Simulation summary

Compound & Symmetry & System & Theory & Result \\
\hline
CsCu$_2$Cl$_2$I & P2$_1$/m & - & r2SCAN0 & calculated band gap 4.49 eV \\
CsRbBr2Cl4 & R-3m & 2 + 2 superlattice & HSE06 hybrid DFT & density 3.192 g/cm³; avg. NN distance r$_{NN}$ 2.661 Å; lattice constant a 6.295 Å; c-axis lattice parameter 47.30 Å; avg. distance from Rb to its 8 NNs 3.622 Å; avg. distance from Cs to its 8 NNs 3.630 Å \\
AgIn$_3$As$_2$Se$_2$ & P$\bar{4}$m2 & - & SOGGA & formation energy from the elements -0.23 eV atom⁻¹ \\
MgGeSbAs & I2$_1$2$_1$2$_1$ & superlattice with 1/1 periodicity & SG4 & formation energy from the elements -0.07 eV atom⁻¹ \\